First-principles data

With DFT-PBEsol, we obtain for CMgSeSn (space group R3m, No. 160) an enthalpy of formation of 0.40 eV per atom. With PBE+D3(BJ), we obtain for LiLa4CuO8 (space group Cmmm) (remark: doubtful: it includes the strain energy of another functional's geometry) an enthalpy of formation of -2.84 eV per atom.